First-principles data

Within r2SCAN+rVV10, a SnS<sub>2</sub>/PtS<sub>2</sub> heterobilayer is found to have an areal binding energy of 13.37 meV Å⁻², a separation between the two sheets of 3.397 Å and an interface dipole (ID) of -0.057 eV. a Mo<sub>0.75</sub>W<sub>0.25</sub>Te<sub>2</sub>/PbI<sub>2</sub> heterobilayer was studied in r2SCAN+rVV10, where its areal binding energy equals 11.59 meV Å⁻², its separation between the two sheets equals 3.866 Å and its interface dipole (ID) equals 0.029 eV.